First-principles data

Crystal  Symmetry  Case  Functional  Lowest phonon frequency ω_min across Γ (acoustic modes excluded) and the cell-doubling q-points in vdW-inclusive r2SCAN [cm-1]
BaLiSb  P6_3/mmc, no. 194  element: Ba  r2SCAN+rVV10  36
CsRbPdP2  Cmcm  element: Rb  r2SCAN+rVV10  24
NaHgAs  Pbcm  element: Na  r2SCAN+rVV10  13